First-principles data

Task: estimate the r2SCAN result for monoclinic LaKSiO4 (space group P21/c, monoclinic).
Answer: calculated band gap 5.13 eV